## gaseous AlH(OH2), name: aquahydridoaluminium
CCSD(T)//ωB97X-D3(BJ) results
remark: not checked against measurements
anion vertical detachment energy (the anion is in loosely held pieces): 0.58 eV

## gaseous Zn(OH)(Me-amd), name: (N,N'-dimethylacetamidinato)(hydroxo)zinc
PBE0-D3(BJ)//ωB97X-D3(BJ) results
remark: not checked against measurements; the ion is at best metastable
anion vertical detachment energy: 0.70 eV